First-principles data

Calculations on the gas-phase dissociative electron attachment e⁻ + ZnCl2(NCMe) → ZnCl(NCMe)⁻ (as loosely held pieces) + Cl (NCMe: acetonitrile) with PBE0-D3(BJ)//ωB97X-D3(BJ) (remark: not checked against measurements) yield a thermodynamic threshold energy at 0 K of 2.37 eV. Calculations on vacancy-compensated Gd-doped Pca2₁ Hf0.5Zr0.5O2, Gd on 6.25% of cation sites and vacancies on 1.56% of O sites ((111)-oriented film at +2% epitaxial strain, biaxial, one Hf15Zr15Gd2O63 special quasirandom structure, uniform switching through the t-phase) with DFT (LDA) (remark: the same calculation in r2SCAN+rVV10 missed its lab check; the tetragonal structure is distorted; real films switch at far lower fields) yield an intrinsic Ec from the steepest slope of the path (forward) of 8.8 MV/cm and an Ec,int from the path's maximum slope, backward direction of 6.5 MV/cm. Calculations on randomly placed Si vacancies in Mo3Si in Pm-3n (3.1 per 100 lattice sites, or 12% of the Si sites) with DFT-PBEsol yield a theoretical density of 9.20 g/cc and a volume change relative to the perfect crystal with the same number of lattice sites (uncertainty at least 0.5 percentage points) of -1.1 %. Calculations on SiMe3Cl adsorbed on hydroxylated α-Al2O3(0001), with 15.3 bridging OH per nm² (molecularly adsorbed at 0.73 per nm²) with rev-vdW-DF2//r2SCAN+rVV10 (remark: not checked against measurements) yield an E_ads (negative for stable adsorption) of -0.49 eV. Calculations on the diamond-cubic Ge Σ3 (11-1)/(-1-15)[1-10] ATGB with DFT-r2SCAN (remark: not checked against measurements; may depend on the cell's size) yield an ideal fracture energy referenced to plain, relaxed crystal surfaces of 2.00 J/m². With r2SCAN+rVV10, we obtain for the reaction O-Zr(NMe2)3* → O-Zr(NMe2)(NMeCH2)* + HNMe2 (hydrogen transfer between ligands; following O-H* + Zr(NMe2)4 → O-Zr(NMe2)3* + HNMe2; the grafted Zr is bonded to two O of the surface) on monoclinic ZrO2(-111) with a bridging hydroxyl coverage of 4.5 OH/nm² (surface cell area 1.33 nm²) a ΔZPE‡ of -0.12 eV and a zero-point energy correction to the reaction energy to the separated products of -0.03 eV. With r2SCAN+rVV10//rev-vdW-DF2, we obtain for the dissociation of Mo(NH3)Cl5* into MoCl5* and NH3* on Mo/N-terminated β-Mo2N(001) (remark: this method puts whole depositions too far uphill; may include the slab's own magnetism; the program warned about an electronic state) a ΔE of reaction with adsorbates at infinite separation of -1.82 eV. Calculations on iron on the silicon site (Fe(Si)) in 3C-silicon carbide in F-43m (defect conc. 1E20/cm3, q = -1, 5 unpaired e⁻, excl. free-carrier scattering) with r2SCAN + T-matrix and Boltzmann transport (remark: this method missed its lab check on dopants that give free carriers; the defect's scattering is probably a little low; leaves out scattering by the defect's spin or reorientation; may not be converged in the phonon mesh) yield a thermal conductivity (lattice part, 200 K) of 408 W m⁻¹ K⁻¹, a thermal conductivity (lattice part, 400 K) of 201 W m⁻¹ K⁻¹ and a thermal conductivity (lattice part, 600 K) of 139 W m⁻¹ K⁻¹. Calculations on an N vacancy near the interface of Si4O5N2 on Si(001) (0.1 Å into the amorphous Si4O5N2 from interface 2, at a site bonded to 3 Si) with TASK (remark: one site in one model; a metastable level in HSE06; the defect moves or rebonds away from this site; the same calculation in HSE06 missed its lab check) yield a defect level (+1/0) above EV of silicon of 0.89 eV. Calculations on the reaction Hf* + 4 Cl* + 3 Hacac(g) → Hf vacancy + HfCl(acac)3(g) + 3 HCl(g) at a top Hf atom (originally bonded to 4 O and 3 Cl) on Cl-terminated m-HfO2(-111) (9.2 Cl nm⁻²) (surface unit cell of 1.31 nm²) with rev-vdW-DF2//r2SCAN+rVV10 (remark: r2SCAN+rVV10 missed its lab check on which materials etch; includes the strain of a crowded layer; may include a rearrangement of the surface) yield a total reaction energy per atom removed of 0.14 eV. Calculations on the (3 -1 1) surface of iridium in Fm-3m (unreconstructed (100) vicinal) with DFT-PBEsol (remark: not checked against measurements) yield a work function φ of 5.4 eV. Calculations on CF2 adsorbed on α-cristobalite SiO2(101) with 2.4 OSiMe3 and 2.4 OH per nm² (coverage 0.61 per nm², reacted: CHF2 (with H from the surface, on C)) with RPBE-D3//r2SCAN+rVV10 (remark: not checked against measurements; one of several forms of this termination; other products may be lower) yield an adsorption energy with surface reaction, referenced to the gas-phase molecule (exothermic negative) of -2.48 eV.